formula & symmetry & case & theory & density of states within about 0.2 eV of the Fermi level [states/eV per atom] \\
\hline
As2IrSc6 & P-62m & - & DFT (r2SCAN) & 1.169 \\
Nb6PdV & I4/mmm & - & hybrid DFT (HSE06) & 0.690 \\
Hf4CN & I41md & (110) surface, 10.7 Å film & DFT-PBEsol & 0.716 \\
Mo2Ta5 & R-3m & - & TM & 0.974 \\
YScInAl & F-43m & - & v2-sregTM & 0.457 \\
CuIrMg3 & Cmcm & - & MVS & 0.363 \\
Co2Ga2Ge & P-3m1 & (10-10) surface, 6.8 Å film & DFT-PBEsol & 0.799 \\
Al5Cu2Ir2Ni & Amm2 & (010) facet, 8.3 Å film & HISS & 0.278 \\